* RuO2 [No. 136]: hybrid DFT (HSE06) ω_max(Γ) with LO-TO splitting 793 cm^-1
* AlAs: DFT (PBEsol) ω_max(Γ) with LO-TO splitting 389 cm^-1, LO phonon frequency at Γ 389 cm^-1 [experimental value: zone-centre LO phonon 402 cm⁻¹ (300 K)]
* B1 LiH: revPBE+D3 ω_max(Γ) with LO-TO splitting 1209 cm^-1, LO phonon frequency at Γ 1209 cm^-1 [experimental value: zone-centre LO phonon 1114 cm⁻¹]
* zircon-type YPO4: r²SCAN+D3 ω_max(Γ) with LO-TO splitting 1191 cm^-1
* Nb2CAs MAX phase: PBE0 (remark: the same as without the splitting, since it is a metal in PBE0) ω_max(Γ) with LO-TO splitting 632 cm^-1
* Sn4As3 [No. 166]: AM05 (remark: the same as without the splitting, since it is a metal in AM05) ω_max(Γ) with LO-TO splitting 165 cm^-1
* rhombohedral CrBr3: DFT (r2SCAN) (remark: with HSE06's ε∞) ω_max(Γ) with LO-TO splitting 311 cm^-1
* kyawthuite (BiSbO4) [No. 15]: RPBE ω_max(Γ) with LO-TO splitting 691 cm^-1
* Ag2WO4 [No. 34]: HSE06+D3 ω_max(Γ) with LO-TO splitting 938 cm^-1
* diamond cubic Sn: BEEF-vdW (remark: the same as without the splitting, since it has no polar mode) ω_max(Γ) with LO-TO splitting 168 cm^-1 [experimental value: zone-centre LO phonon 197 cm⁻¹ (α, 300 K)]
* CsCl-type CsBr: r²SCAN+rVV10 ω_max(Γ) with LO-TO splitting 115 cm^-1, LO phonon frequency at Γ 115 cm^-1 [experimental value: zone-centre LO phonon 112 cm⁻¹ (infrared reflectivity oscillator fit)]
* K2SO4 [Pnma]: hybrid DFT (HSE06) ω_max(Γ) with LO-TO splitting 1218 cm^-1
* Li2ZrF6 [P-31m]: r²SCANh ω_max(Γ) with LO-TO splitting 641 cm^-1
* Ta4AlC3 MAX phase: r²SCANh (remark: the same as without the splitting, since it is a metal in r²SCANh) ω_max(Γ) with LO-TO splitting 722 cm^-1
* Si: BLYP ω_max(Γ) with LO-TO splitting 490 cm^-1 [experimental value: zone-centre LO phonon 508 cm⁻¹ (diamond, 290 K)]
* KI [Fm-3m]: r²SCAN+D4 ω_max(Γ) with LO-TO splitting 139 cm^-1, LO phonon frequency at Γ 139 cm^-1 [experimental value: zone-centre LO phonon 139 cm⁻¹ (rock-salt, single crystal, from assignment of second-order Raman spectra)]
* PtSe2 [P-3m1]: rev-vdW-DF2 (remark: the same as without the splitting, since it is a metal in rev-vdW-DF2) ω_max(Γ) with LO-TO splitting 213 cm^-1
* delafossite CuGaO2: revPBE ω_max(Γ) with LO-TO splitting 689 cm^-1
* CaWO4 [I41/a]: r²SCAN, harmonic ω_max(Γ) with LO-TO splitting 925 cm^-1
* InP: DFT (PBE) ω_max(Γ) with LO-TO splitting 320 cm^-1, LO phonon frequency at Γ 320 cm^-1 [experimental value: zone-centre LO phonon 10.35 THz]
* MgFe2O4 [Imma]: optB88-vdW (remark: the same as without the splitting, since it is a metal in optB88-vdW) ω_max(Γ) with LO-TO splitting 617 cm^-1
* 2H-WSe2: r²SCAN+D3 ω_max(Γ) with LO-TO splitting 311 cm^-1
* CdTe: DFT (LDA) ω_max(Γ) with LO-TO splitting 167 cm^-1, LO phonon frequency at Γ 167 cm^-1 [experimental value: zone-centre LO phonon 167 cm⁻¹ (zincblende, 298 K)]
* CuFeS2 [I-42d]: r²SCAN, harmonic (remark: with Born charges and ε∞ in PBEsol+U) ω_max(Γ) with LO-TO splitting 380 cm^-1